DFT results

Calculations on an interstitial O solute at the asymmetric Σ75 CSL boundary (3 -4 0)/(2 -11 10) (misorientation angle 52.2°) in CsCl-structure RuAl (site ranked 90 of 127 from the most stable by a learned potential, 0.75 solute atoms per nm²) with DFT (r2SCAN) yield a closest O-Al approach of 1.85 Å, a Q_Bader of solute O of -1.44 e and a Voronoi volume of the O solute of 8.7 Å3.

With hybrid DFT (HSE06), we obtain for a complex of a Ge vacancy and a Ge vacancy in diamond-cubic Ge (Fd-3m) (at the measured lattice, charge -2, spin 1, about C2h symmetry, nucleus: Ge with 4 Ge at 2.45 to 2.46 Å, 6.19 Å from the atom with the most spin, mean of 4 alike) (remark: the ground state is unsure; probably depends on the cell's size; the isotropic part lacks core polarization) an isotropic component of the germanium-73 hyperfine tensor of -5.69 MHz and a ⁷³Ge axial hyperfine parameter b (defined by A∥ = a + 2b) of -0.49 MHz.

Calculations on *Si3H8 → *SiH3SiH2SiH2 + *H on t-MoSi2(112) (tetragonal phase, Si-terminated) with r²SCAN+rVV10//rev-vdW-DF2 (remark: not checked against measurements) yield a ΔrE for separately adsorbed species of -1.33 eV.

Calculations on the gas-phase dissociation GeMe3(CF3) → GeMe2(CF3) + CH3 with ωB97M-V//ωB97X-D3(BJ) (remark: not checked against measurements) yield an energy required to break the bond at T = 0 K of 3.49 eV.

With harmonic transition-state theory on r²SCAN+rVV10//rev-vdW-DF2, we obtain for the reaction Si2H6* → SiH3SiH2* + H* on Mo(110) precovered with 4.5 N(CH3)2 per nm² (1.12 nm² cell) (remark: the same calculation in rev-vdW-DF2 missed its lab check on clean surfaces' barriers; the layer rearranges into a higher form than its reference, and a lower one may exist; an adsorbed state may be short-lived; the saddle is mainly another motion than the bond's breaking) a log10(k_rev/s⁻¹) at 300 °C, per site at unit coverages of -13.1.

Calculations on one Br solute atom at a substitutional site 2.0 Å under the FM Ni(111) surface with r²SCAN+rVV10 on rescaled rev-vdW-DF2 geometries (remark: the same calculation in rev-vdW-DF2 missed its lab check on pure metals) yield a substitutional defect formation energy E_f (Br source: gaseous HBr − ½ H2, Ni sink: ferromagnetic solid Ni) of 3.19 eV and an energy of segregation from the corresponding site 4.0 Å deep to this site (negative if favorable) of 0.07 eV.

Calculations on the etch step (*N)2(*NH)GeF + H2O(g) → (*N)2GeF(OH)···*NH2 (H2O adding across the Ge-N back bond (to *NH); Ge in place of the reacting Si atom) on NH2/NH-terminated β-Si3N4(0001) (6.0 NH2/nm², 6.0 NH/nm²) (1.50 nm² cell) with r²SCAN+rVV10 yield a Ge-O distance at the transition state (a bond that the reaction forms) of 2.04 Å, a N-H distance at the transition state (a bond that the reaction forms) of 1.31 Å, a scissile O–H bond length in the transition structure of 1.17 Å and a lower bound on the wavenumber of the unstable (imaginary) mode at the TS of 979 1/cm.

With DFT (LDA), we obtain for TiO2:Sn (rutile, 3 Sn_Ti in 8 f.u.) (one quasi-random cell, stress-free, space group Imm2, the ideal rutile cell's axes a ≤ b) (remark: not checked against measurements; functionals give different space groups) a lattice parameter a of 4.628 Å, a b of 4.628 Å, a lattice parameter c of 3.020 Å, a V per formula unit of 32.34 Å3 and a largest absolute difference between a cell angle and 90° of 0.2 deg.

With B3LYP-D4/C-PCM with no outer waters, we obtain for the [Al(C7H3NO4)(H2O)3]⁺ cation in water (octahedral, singlet, ligand bound by 2 carboxyl O and 1 ring N; ligand, in any protonation state: dipicolinate) an O–H distance for the bond involving the most positive hydrogen atom of 0.972 Å, a zero-point energy of 457.2 kJ mol⁻¹ and a CN_Al of 6.

With LAK on r²SCAN geometries, we obtain for P42/mnm SnO2 with [Zr_Sn] = 1.7×10²¹ cm⁻³ (6.25% of Sn sites) (periodic array of neutral dopants, at the undoped r2SCAN lattice, no spin-orbit coupling) (remark: not checked against measurements) a v_doped/v_undoped (conduction band velocity, supercell folding corrected, at the filling level for one electron per dopant) of 0.98, an unfolded conduction-band spectral weight at the Fermi level expected for one electron per dopant of 92 %, a zirconium admixture in the conduction band at the level reached if each dopant gave one electron of 1.1 % and a wavefunction weight of the undoped conduction band on the replaced atom, at the nominal Fermi level for one electron per impurity atom of 3.4 %.

Calculations on thermal ALD of Rh on Rh(111) from Rh(EtCp)(chd), then O2 (doses: 10 Pa for 2 s then 100 Pa for 10 s, with 5 s purges, chd: 1,3-cyclohexadiene) with a mean-field microkinetic model on r²SCAN+rVV10//rev-vdW-DF2 (worse than guessing on published processes) (remark: this model missed its lab check; the model has no sink for the precursor's carbon, so any that stays limits growth; the slab's lower magnetic state isn't used; no growth of Rh, with solid C favoured; that may be false, as this functional puts deposition too far uphill) yield a net growth per cycle (GPC) of Rh at 100 °C of 0.00 atoms/nm².

With DFT (r2SCAN), we obtain for a Zn atom (bonded to 5 O; to 4 O without the defect; 2.14 Å from the defect) at interstitial H (charge -1; as a hydroxyl; nearest metals Zn at 2.2 Å, Zn at 2.4 Å, In at 2.6 Å, In at 2.6 Å and In at 2.7 Å) in amorphous In-Zn oxide (In:Zn = 1:1) (remark: not checked against measurements; a learned potential made the glass; metals trap two of the electrons, and in HSE06 such forms are almost never as stable as charge +1; includes a lasting rearrangement of the glass; without the cell's charged background, about 0.2 eV higher per unit of positive charge; with the core hole its sign may differ) an initial-state contribution to the Zn 1s binding energy shift from the average over Zn atoms in the defect-free film of -0.25 eV and a Zn 1s BE shift (initial state only, same atom, defective minus pristine) of -0.23 eV.

Calculations on the gas-phase dissociation GaMe2I⁺ → GaMeI⁺ + CH3 with ωB97M-V//ωB97X-D3(BJ) (remark: not checked against measurements) yield a dissociation energy (T = 0 K) of 1.15 eV.

Calculations on the etch step (*O)2SiF2 + HF(g) + iPrOH(g) → (*O)SiF3 + *OH + CH3(CH(CH3)(OH))(g) (HF breaking the Si-O back bond, with iPrOH as the proton's relay; once the site has reacted with 1 HF) on amorphous SiO2 with 4.1 OH per nm² (at the Si that starts bonded to F at 1.57, F at 1.58, O at 1.60 and O at 1.61 Å, whose 1.61 Å bond breaks, 1.45 nm² cell) with r²SCAN+rVV10 (remark: not checked against measurements; one patch of a glass that a learned potential made; one site of one small amorphous model; the surface is metastable, as it has a lower form) yield a total binding energy of the two coadsorbed reactants relative to the free molecules and surface (negative if bound) of -1.59 eV, an energy of the separated products relative to the separated reactants of -0.66 eV, a reaction energy from separated reactants to adsorbed products of -1.36 eV and an E_des of the gaseous product of 0.70 eV.

With r²SCAN with semicore states, we obtain for an O atom (bonded to 1 In and 2 Ga at 1.80 to 2.17 Å) in amorphous InGaZnO4 of low density (5.53 g/cm³) (defect-free, quenched sample 3) (remark: such values missed their lab check; a learned potential made the glass) a ¹⁷O NMR quadrupolar coupling parameter C_Q of 4.37 MHz.

With DFT (LDA), we obtain for Pca2₁ ZrO2 with 6.25% Gd on cation sites, compensated by vacancies on 1.56% of O sites ((001) film at -2% biaxial strain, one quasi-random Zr30Gd2O63 cell, single domain, axis 1 the long one and 3 along the polarization as counted from fluorite) (remark: not checked against measurements; the polar phase is strongly distorted) a C11 of 278 GPa, a C22 of 448 GPa, a C33 of 433 GPa, a C23 of 174 GPa, a C13 of 94 GPa and a C12 of 214 GPa.

With PBE0-D3(BJ)//ωB97X-D3(BJ), we obtain for gaseous AlMe2Et (name: ethyldimethylaluminium) (remark: not checked against measurements; the ion is at best metastable) an adiabatic electron affinity (AEA) of 0.02 eV and a vertical detachment energy of the anion of 0.73 eV.

Calculations on one N atom on free-standing pristine graphene with r²SCAN+rVV10 (remark: barely checked against measurements) yield an E(host) + E(free atom) − E(host + atom) at the lowest-energy site of 0.45 eV and an energy relative to ½ N2 (at its deepest site) of 4.32 eV.

Calculations on an ordered monolayer of the phosphonic acid C12H27O3P (R-PO(OH)2 → RPO3H* + ½ H2, R = dodecyl) on bare Au(111) surface (3.92 molecules per nm², 2 per cell) with optB88-vdW on rev-vdW-DF2 geometries (remark: not checked against measurements; without the herringbone reconstruction) yield a per-molecule reaction energy ΔEr (from the uncoated surface and gaseous reactant, ΔEr < 0 favorable) of -1.81 eV.

Calculations on an O atom (neighbours In at 2.08 Å (which has 5 O), In at 2.12 Å (6 O), In at 2.14 Å (6 O)) in amorphous-phase In2O3 (defect-free, quenched sample 2) with r²SCAN ΔSCF (remark: not checked against measurements; a learned potential made the glass) yield a ΔEB(O 1s) with respect to the pristine-film O average of -0.04 eV.

With ωB97M-V//ωB97X-D3(BJ), we obtain for the gas-phase dissociation TaCl4(OMe)⁻ → TaCl4⁻ + OCH3 (remark: not checked against measurements; a ground state's spin is unsure) a dissociation energy (T = 0 K) of 4.29 eV.

Calculations on the reaction Ru(PhEt)(chd)* + O* → Ru(cyclo[CH2CHCHCHCHCH])(PhEt)* + OH* on Ru(0001) precovered with 5.0 O per nm² (1.59 nm² cell, PhEt: ethylbenzene, chd: 1,3-cyclohexadiene) with r²SCAN+rVV10//rev-vdW-DF2 (remark: the same calculation in rev-vdW-DF2 missed its lab check on clean surfaces' barriers) yield an Ea relative to separately adsorbed reactants of 2.23 eV.

Calculations on wurtzite-structure BeO with 25% of its cation sites occupied by Mg (stress-free, one quasi-random Be36Mg12O48 cell, single domain) with r²SCAN+rVV10 yield a clamped-ion piezoelectric constant e33 of -0.41 C/m2, an internal-strain part of the piezoelectric stress constant e33 of 1.74 C/m2 and an elastic constant C33 without internal-strain relaxation of 423 GPa.

Calculations on the gas-phase reaction B(OSiMe3)3 → B(OSiMe3)2 + OSiMe3 with PBE0-D3(BJ) yield a length of the B-O bond to the dissociating ligand before dissociation of 1.364 Å, a total Mayer-Wiberg bond order to the leaving ligand of 1.07, a relaxed bond force constant k_relaxed for the bond that dissociates of 586 N/m, a sum of Bader atomic charges over the leaving ligand in the reactant of -0.80 e and a ΔE_elec for dissociation into unrelaxed fragments of 627 kJ mol⁻¹.